DFT results

[r2SCAN+rVV10] F-terminated Si(110) (one F per surface Si atom), etch step (*Si)SiF3 + F2(g) → *SiF + SiF4(g) (F2 breaking the last Si-Si back bond; once the site has reacted with 2 F2), computational cell spanning 1.25 nm² in the surface plane (remark: may include the relief of strain in an etched pit): interatomic distance between the newly bonded Si and F atoms in the product = 1.62 angstrom
[r2SCAN on r2SCAN+rVV10 geometries] amorphous GeSe2, one H2 molecule, at one cell's bottleneck, centred 2.29 Å from the nearest atom of the undisturbed glass, closest contact H to Se 2.49 Å (remark: not checked against measurements; a learned potential made the glass): energy barrier for permeation from the gas phase to the highest saddle point on the most favourable path through the glass = 0.50 eV, migration energy E_m (deepest site to the peak of the lowest-barrier path across the glass) = 0.54 eV
[HSE] cubic GaAs, Ag_Ga, charge -1, spin 1/2, about C1 symmetry, nucleus: Ga with 4 As at 2.42 to 2.46 Å, 2.42 Å from the atom with the most spin (remark: sensitive to the k-mesh; the isotropic part lacks core polarization): principal value of A(⁶⁹Ga) closest to zero = -37.3 MHz, ⁶⁹Ga A-tensor eigenvalue of intermediate magnitude = -38.0 MHz, ⁶⁹Ga principal hyperfine coupling constant (largest in magnitude) = -40.1 MHz
[r2SCAN on r2SCAN+rVV10 geometries] hydroxylated m-HfO2(-111) with 2.3 terminal OH, 2.3 bridging OH and 2.3 H2O per nm², O atom (bonded to Ru; accepting an H bond from O) of intact adsorbed RuO4, areal coverage of 0.76 per square nanometer (remark: a bond of the surface opens; less sure, as electrons probably drifted into a level that the hole pulls down): atoms-in-molecules (AIM) charge on O with the core vacancy present and its charge counted = -0.54 e, adsorbate Bader electron gain in the core-hole state (overstates charge transfer) = 0.54
[HISS] oxygen interstitial near the heterointerface of an amorphous HfO2 film on amorphous In2O3, a-In2O3, 2.9 Å from interface 2, bonding 1 Hf + 2 In (charge +1) / 4 In (charge -2) (remark: one site in one model; the defect moves or rebonds away from this site; not converged with the cell's size; its depth differs with its charge; the same calculation in HSE06 missed its lab check): effective correlation energy U (negative for negative-U behavior), charge state -1 = -1.72 eV
[r2SCAN on HSE06 geometries] rutile TiO2 (P42/mnm, No. 136), Ru_Ti, charge +2, spin 1, about C2 symmetry, nucleus: Ti with 6 O at 1.89 to 2.13 Å, 3.66 Å from the atom with the most spin, mean of 2 alike (remark: hardly checked against measurements for such a metal; in a test radical the isotropic part was over 25% off the all-electron value): isotropic part of the ⁴⁷Ti hyperfine tensor = -1.53 MHz, dipolar hyperfine constant T for ⁴⁷Ti (A∥ = a_iso + 2T) = -0.26 MHz
[LAK ΔSCF on r2SCAN geometries] amorphous In-Zn oxide (In:Zn = 2:1), O atom (neighbours In at 2.07 Å (which has 5 O), In at 2.08 Å (6 O), In at 2.14 Å (6 O), Zn at 2.20 Å (5 O)), defect-free, quenched sample 8 (remark: not checked against measurements; a learned potential made the glass): core-electron binding energy shift ΔCEBE of O 1s from the O mean in the defect-free film = -0.59 eV
[RPBE//r2SCAN+rVV10] F-covered monoclinic HfO2(-111), 18.3 F atoms/nm², reaction Hf* + 4 F* + 2 CH3COOH(g) → Hf vacancy + HfF2(CH3COO)2(g) + 2 HF(g) at a top Hf atom (originally bonded to 6 F; already out on the surface, 6.3 Å from its lattice site), after surface restructuring, in a cell of 1.31 nm² (remark: r2SCAN+rVV10 missed its lab check on which materials etch; the surface has many rebuilt forms, and lower ones may exist; the surface is metastable, as it has a lower form): overall reaction energy per removed atom = 1.50 eV